According to MACE-MPA-0 (machine-learned potential), Al₂C₄Ta₃Ti₃ [P3̄m1] ((0001) in-plane biaxial strain of +2.4%) has a volume of 13 Å³/atom.
According to vdW-DF-cx, Co₂IrRh [P3m1] (remark: doubtful: it includes the strain energy of another functional's geometry) has an energy of formation of 0.1 eV/atom.
According to DFT (PBE), Cd₃SeTe₂ [Cm] (-1% uniaxial deformation along [001]) has a calculated band gap of 0.7 eV.
According to DFT (PBEsol), GeSi2O6 [C222] (+3% uniaxial strain along [001], other dimensions held) has a mean electron mass of 0.53 m_e.